First-principles data

WC predicts that AgCu₃Ni₂Sn₂ intermetallic (R3m) has a density of states N(E) averaged over approximately EF ± 0.2 eV of 0.401 states/eV per atom.